Calculated properties

With PBE0-D3(BJ), we obtain for the gas-phase reaction ZnH(tBu) → ZnH2 + Me2C=CH2 (remark: not checked against measurements) a reaction enthalpy change, ΔH_rxn (298 K) of 79.1 kJ mol⁻¹ and a reaction entropy ΔSr (298 K, 1 bar) of 147 J/(mol K).